| crystal | case | theory | remark | isotropic part of the zinc-67 hyperfine coupling [MHz] | axial component (A∥ − A_iso)/2 of the ⁶⁷Zn hyperfine tensor [MHz] |
|---|---|---|---|---|---|
| ZnO | N_O-S_O associate, charge +2, spin 1/2, about C1 symmetry, nucleus: Zn with 3 O at 1.92 to 1.95 Å and 1 S at 2.33 Å, 3.24 Å from the atom with the most spin | HSE06 | the isotropic part lacks core polarization | -5.61 | 0.78 |